Computed values

Calculations on yttrium tantalum oxide (YTaO4) (I-4m2, #119) (+2.4% biaxial strain in the (001) plane) with r2SCAN meta-GGA yield a computed band gap Eg of 2.83 eV. Measurements on unstrained YTaO4 (phase not stated) find an optical gap of 5.2 eV (luminescence excitation spectrum).